- ordered Cs0.25Rb0.75Cl (Im-3m): evGW0 computed energy band gap 8.60 eV